DFT results

We ran GGA-PBEsol on ordered ZnSe₀.₂₅S₀.₂₅Te₀.₅ (space group #40) and found that its electron effective mass m* is 0.10 m₀.

We ran LDA on C18H24N2O4 (space group P-1) (at 2 GPa) (remark: doubtful) and found that its directionally averaged hole effective mass (harmonic mean) is 1.379 m₀.

We ran LDA on CdAl2SnO6 (space group P-3m1) (remark: doubtful: it includes the strain energy of another functional's geometry) and found that its formation enthalpy is -2.32 eV atom⁻¹.

We ran HSE06 on Zr2WAl2 (space group P4/mbm) and found that its formation enthalpy is -0.26 eV atom⁻¹.